First-principles data

- MgGa2 [I4/mmm]: GAM elastic constant C13 43.70 GPa, elastic constant C33 76.41 GPa, elastic constant C44 40.59 GPa, Poisson's ratio (Hill average) 0.292, longitudinal speed of sound in a polycrystal 4.110 km/s, transverse speed of sound in a polycrystal 2.228 km/s
- Al5As2Sb3 [R3m], neutral aluminum monovacancy (V_Al) (site 5 of 5), 40-site supercell, all Δμ = 0 relative to the elemental phases: r²SCAN (remark: doubtful) defect formation energy 2.88 eV
- TiMoGe4 [C2/m], neutral germanium monovacancy (V_Ge) (next to 5 Ge, 3 Mo and 2 Ti), 36-site supercell, all Δμ = 0 relative to the elemental phases: GGA-PBEsol defect formation energy 2.39 eV
- Sr2Ni3RuGe4 [C222]: HSE density of states within about 0.4 eV of the Fermi level 0.378 states/eV per atom
- LaCo2 [P6/mmm], (11-20) surface, 9.7 Å film: r²SCAN (remark: doubtful) surface energy 1.41 J/m2
- Ga2Al6N7P [P3m1], neutral Al-on-Ga antisite (next to 4 N), 48-atom cell: SG4 density of states within about 0.4 eV of the Fermi level 0.068 states/eV per atom
- Ca4Bi4O8IBr2Cl [P1]: optB88-vdW calculated band gap 3.23 eV
- In8Bi4SeS3 [C222]: BEEF-vdW calculated band gap 0.00 eV
- CrMoRu6Al4 [Amm2]: MACE-MPA-0 (machine-learned potential) energy of formation -0.48 eV/atom
- Sr3RuFe2O9 [P-3m1], Ir substituting for Fe, 1 in 6: GGA-PBEsol density of states within about 0.4 eV of the Fermi level 0.393 states/eV per atom, spin polarisation near the Fermi level 11.17 %, net spin moment of the cell 25.73 μB, largest spin moment on one atom 3.305 μB
- Rh2NiInC [P4/mmm], neutral indium monovacancy (V_In), 30-site supercell, all Δμ = 0 relative to the elemental phases: GGA-PBEsol defect formation energy 1.85 eV
- L21 ZrPd2In(110) surface, film thickness 4.6 Å: DFT-LDA density of states within about 0.2 eV of the Fermi level 0.766 states/eV per atom